Computed values

Tl3PBr6 (space group Fm-3m)
functional: GLLB-SC
computed minimum direct energy gap: 1.297 eV

ordered Sb2Se1.5Te1.5, atomically thin sheet, biaxial in-plane strain ε = -1.5%
functional: DFT (PBE)
electron affinity (EA): 4.64 eV

silicon(IV) oxide (space group Pna21), -1.5% uniaxial strain parallel to [001]
functional: HSE06@PBE
computed band gap: 7.45 eV
measured: unstrained SiO2 (phase not stated): band gap 9.0 eV (300 K)

CaCd2PSb (space group P3m1)
functional: MACE-MPA-0 (machine-learned potential)
lowest ω_opt(Γ) (< 0 if imaginary): 60.26 1/cm

TiTaW (space group Imma)
functional: EAM (force field)
remark: without LO-TO splitting
maximum zone-center phonon frequency (no LO-TO splitting): 443 1/cm

MgIn2SiO6 (space group P-6m2)
functional: MACE-MPA-0+D3(BJ) (machine-learned potential)
average volume per atom: 11.6 Å³/atom

cadmium monoxide (space group P4/nmm)
functional: hybrid DFT (HSE06)
computed band gap: 0.00 eV
measured: CdO (Fm-3m): optical gap 2.1 eV (mostly optical values, may exceed electronic gap)

B1 lithium chloride, at p = 3 GPa
functional: DFT (r2SCAN)
hole conductivity effective mass (directional harmonic mean): 1.251 m_0
melting point: 1359 K
measured: LiCl (NaCl structure, Fm-3m) at ambient pressure: melting point 605 °C

B4As3Sb (space group Cm), ε_biax = -3% in the (001) plane, all other strains zero
functional: DFT (PBEsol)
mean nearest-neighbour (NN) spacing: 2.040 Å
smallest first-neighbour distance of boron: 2.009 Å
d_max from B to its first coordination shell: 2.193 Å

TiPt3SSe7 (space group Pm), +1.6% uniaxial strain parallel to [010]
functional: PBE+D3(BJ)
remark: doubtful: it relaxed to a cell whose proportions differ from the given one's by over 8%
average volume per atom: 20.1 Å³/atom

V3C2F (space group P-4m2)
functional: DFT (PBE)
heat of formation: -0.57 eV/atom

butter of arsenic, atomically thin sheet
functional: DFT (PBEsol)
mean nearest-neighbour (NN) spacing: 2.495 Å
thickness t measured between outermost atomic centres: 2.891 Å
cell parameter a: 6.293 Å
mean distance d_avg of the 6 nearest atoms from the As site: 2.495 Å

1T-nickel ditelluride (space group P-3m1), ε_biax = +2% in the (0001) plane, all other strains zero
functional: DFT-LDA
remark: without LO-TO splitting
maximum zone-center phonon frequency (no LO-TO splitting): 213 1/cm

ordered CuIn0.5Ga0.5O2 (space group P-3m1), (0001) plane strained biaxially by -1.2%
functional: MACE-MPA-0+D3(BJ) (machine-learned potential)
lowest ω_opt(Γ) (< 0 if imaginary): 39.09 1/cm

K4PtNiH4 (space group P4/mmm), -1% uniaxial strain along [110]
functional: DFT (PBE)
average volume per atom: 20.5 Å³/atom

beta-tin Si (space group I41/amd), +4.5% uniaxial strain along [110]
functional: DFT (PBEsol)
lowest ω_opt(Γ) (< 0 if imaginary): 110.4 1/cm